{"formula": "MgLaScCd", "sg": "F-43m", "case": "uniaxial ε_[100] = +2%, ε⊥ = 0", "xc": "r2SCAN+D3(BJ)", "density of states N(E) averaged over approximately EF ± 0.2 eV [states/eV per atom]": 1.118, "average Fermi velocity [10⁵ m/s]": 2.614, "energy difference ΔE with respect to the unstrained lattice [meV atom⁻¹]": 2.987, "uniaxial normal stress (compression negative) [GPa]": 1.824}
{"formula": "Ta4Nb3", "sg": "R-3m", "xc": "PET-OMAD-S (machine-learned potential)", "GH [GPa]": 20.16, "E_VRH [GPa]": 58.06, "C11 [GPa]": 188.0, "C12 [GPa]": 149.0, "C13 [GPa]": 147.7, "C33 [GPa]": 188.8}
{"formula": "NaAlSnSe4", "sg": "I-4", "xc": "SCAN0", "theoretical electronic band gap [eV]": 4.00}
{"formula": "AgCuHgSiS4", "sg": "I-4", "xc": "GGA-PBEsol", "remark": "without LO-TO splitting", "highest phonon wavenumber at q = 0 (without LO–TO splitting) [cm⁻¹]": 490}
{"formula": "TaNiAs", "sg": "P63/mmc", "xc": "r²SCAN", "remark": "without LO-TO splitting", "highest phonon wavenumber at q = 0 (without LO–TO splitting) [cm⁻¹]": 358}
{"formula": "Sr5CaAg4Li2", "sg": "C2/m", "xc": "PET-OMat-S (machine-learned potential)", "GH [GPa]": 8.69, "E_VRH [GPa]": 23.15, "Hill-averaged Poisson ratio": 0.332, "polycrystalline longitudinal sound velocity [km/s]": 2.909, "aggregate shear-wave velocity VS [km/s]": 1.460, "elastic Debye temperature θD [K]": 154.6}
{"formula": "Mg2HgZnTe4", "sg": "Pmm2", "xc": "N12", "effective mass of electrons [m₀]": 0.10}
{"formula": "BeCuAgSnTe4", "sg": "I-4", "xc": "HISS+SOC", "directionally averaged hole effective mass (harmonic mean) [m₀]": 0.199, "enthalpy of mixing ΔH_mix from the I-4 end members BeCu2SnTe4 and BeAg2SnTe4 [meV atom⁻¹]": 4.427}
{"formula": "Ga2O3", "sg": "R-3", "case": "at a pressure of 3 GPa", "xc": "HSE", "theoretical smallest direct gap [eV]": 4.993, "experiment": "Ga2O3 (β, C2/m) at ambient pressure: smallest direct gap 4.9 eV (ARPES)"}
{"formula": "LiNi2IO6", "sg": "R3", "xc": "GGA-PBEsol", "theoretical smallest direct gap [eV]": 0.316}
{"formula": "W2TiSe4Te2", "sg": "P3m1", "case": "on the lattice of W2CrSe4Te2", "xc": "rVV10", "density of states N(E) averaged over approximately EF ± 0.2 eV [states/eV per atom]": 0.493}
{"formula": "Ba2ScO3F", "sg": "P4/nmm", "xc": "r²SCAN", "remark": "without LO-TO splitting", "highest phonon wavenumber at q = 0 (without LO–TO splitting) [cm⁻¹]": 596}